ilmenite-type ZnSiO3 (R-3) by r2SCAN → average lattice thermal conductivity κL at 300 K without isotope scattering (Boltzmann transport equation, r2SCAN) 12.91 W/(m K), four-phonon scattering rate of heat-carrying phonons normalized to their total rate at 300 K (Boltzmann equation, r2SCAN functional) 8 %
Ga2GeO5 (C2/c, No. 15) by r2SCAN → average lattice thermal conductivity κL at 300 K without isotope scattering (Boltzmann transport equation, r2SCAN) 7.30 W/(m K), four-phonon scattering rate of heat-carrying phonons normalized to their total rate at 300 K (Boltzmann equation, r2SCAN functional) 8 %
PdPtS2 (Pmmm, No. 47), temperature: 300 by r2SCAN → average lattice thermal conductivity κL at 300 K without isotope scattering (Boltzmann transport equation, r2SCAN) 54.91 W/(m K), ratio of coherence conductivity κc to total lattice thermal conductivity κL at 300 K (BTE with the r2SCAN functional) 0.0 %, four-phonon scattering rate of heat-carrying phonons normalized to their total rate at 300 K (Boltzmann equation, r2SCAN functional) 9 %
CuPS3 (P42/mnm, No. 136) by r2SCAN → average lattice thermal conductivity κL at 300 K without isotope scattering (Boltzmann transport equation, r2SCAN) 3.22 W/(m K), four-phonon scattering rate of heat-carrying phonons normalized to their total rate at 300 K (Boltzmann equation, r2SCAN functional) 15 %
double perovskite Sr2ScSbO6 (P21/c, No. 14) by r2SCAN → average lattice thermal conductivity κL at 300 K without isotope scattering (Boltzmann transport equation, r2SCAN) 3.44 W/(m K), four-phonon scattering rate of heat-carrying phonons normalized to their total rate at 300 K (Boltzmann equation, r2SCAN functional) 13 %
ScIn(PO4)2 (I-4m2, No. 119) by r2SCAN → average lattice thermal conductivity κL at 300 K without isotope scattering (Boltzmann transport equation, r2SCAN) 9.52 W/(m K), four-phonon scattering rate of heat-carrying phonons normalized to their total rate at 300 K (Boltzmann equation, r2SCAN functional) 6 %
Cu2HgO4 (I41/a, No. 88) by r2SCAN → average lattice thermal conductivity κL at 300 K without isotope scattering (Boltzmann transport equation, r2SCAN) 5.49 W/(m K), four-phonon scattering rate of heat-carrying phonons normalized to their total rate at 300 K (Boltzmann equation, r2SCAN functional) 7 %
orthorhombic CaTiO3 (Pnma) by r2SCAN → average lattice thermal conductivity κL at 300 K without isotope scattering (Boltzmann transport equation, r2SCAN) 3.15 W/(m K), four-phonon scattering rate of heat-carrying phonons normalized to their total rate at 300 K (Boltzmann equation, r2SCAN functional) 20 %
matlockite-type SrClF by r2SCAN → average lattice thermal conductivity κL at 300 K without isotope scattering (Boltzmann transport equation, r2SCAN) 3.28 W/(m K), four-phonon scattering rate of heat-carrying phonons normalized to their total rate at 300 K (Boltzmann equation, r2SCAN functional) 10 %